- a-HfO2 with a surface OH coverage of 6.7 per nm², butanethiol adsorbed, 1.19 nm² supercell: r²SCAN+rVV10 (remark: one patch of a glass that a learned potential made) shortest distance from the molecule's S to the surface's Hf 2.97 Å, net Bader charge of the adsorbed molecule 0.04 e